Simulation summary

Formula & Symmetry & Case & Functional & Remark & Result \\
\hline
ordered CdS$_{0.2}$Se$_{0.4}$Te$_{0.4}$ & Imm2 & - & DFT (r2SCAN) & - & conduction-band effective mass 0.10 m_0 \\
CuZnS$_2$ & P3m1 & (0001) in-plane biaxial strain of +3%, no out-of-plane cell relaxation & DFT-PBEsol & - & ⟨d$_{NN}$⟩ 2.303 angstrom; d$_{min}$(Zn–first shell) 2.332 angstrom; longest Zn bond length in the first coordination shell 2.349 angstrom \\
MnBr2 & P-3m1 & - & DFT (LDA) & not the ground state & mean atomic volume 24.6 Å³/atom \\
Sr2ZrNbO6 & P4/mmm & - & DFT (LDA) & - & density of electronic states g(E) within roughly 0.2 eV on either side of the Fermi level 0.211 states/eV per atom \\